First-principles data

Within PBEsol+D3(BJ), antifluorite Mg2Si (uniaxially strained by +2.4% along [111], zero transverse strain) is found to have a total energy per atom referenced to zero strain of 4.983 meV per atom and a uniaxial stress (tension positive) of 2.868 GPa. Within r2SCAN+rVV10, ReSn2S2Se4 (space group P3m1) is found to have a density ρ of 6.313 g/cm³, a nearest-neighbor distance averaged over all atoms of 2.625 Å, a unit-cell parameter a of 3.576 Å, a lattice constant c of 19.09 Å and an avg. NN distance at the Sn site (6 neighbors) of 2.701 Å. BaEu2Cu6Al3 (space group C2/m) (+3.6% biaxial strain in the (010) plane, other dimensions held) was studied in DFT (PBEsol), where its magnetic moment equals 1.18 μB/atom. monoclinic benzene (C6H6) (+3% biaxial strain in (001), no Poisson relaxation) was studied in r2SCAN+D3(BJ), where its total energy per atom referenced to zero strain equals 0.852 meV per atom and its average of the two in-plane principal stresses (tension taken as positive) equals 0.442 GPa.